DFT results

Crystal, Space group, Functional, Result, measured
trigonal Mg2Hf4N, "P-3m1, no. 164", DFT-r2SCAN, enthalpy of formation -0.54 eV atom⁻¹, -
monoclinic Ag2Hg2InV3O12, "Cc, no. 9", DFT-r2SCAN, cell volume per atom 13.9 Å^3/atom, -
monoclinic MnAg3In2, "Pm, no. 6", DFT-r2SCAN, mass per unit volume 9.01 g/cm^3; energy above the convex hull of competing phases 32 meV atom⁻¹; cohesive energy 2.79 eV atom⁻¹; DOS at EF 0.25 per eV per atom, -
tetragonal NiPb, "P4/nmm, no. 129", DFT-r2SCAN, enthalpy of formation 0.05 eV atom⁻¹, -
Ag3CrF6, P21/c, DFT-HSE06, computed band gap 3.29 eV, -
Ba4Sr3O2(O2)5, C2/m, DFT-HSE06, cell volume per atom 16.9 Å^3/atom, -
cubic Bi2Te3, "Fd-3m, no. 227", r²SCAN+rVV10, mass per unit volume 5.83 g/cm^3; energy above the convex hull of competing phases 356 meV atom⁻¹; cohesive energy 2.44 eV atom⁻¹, "Bi2Te3 (R-3m): cohesive energy = 2.34 eV per atom (heats of formation); Bi2Te3 (hexagonal, R-3m): density = 7.74 g/cm³ (298 K)"
trigonal Na2CuN, "P-3m1, no. 164", DFT-HSE06, computed band gap 1.04 eV, -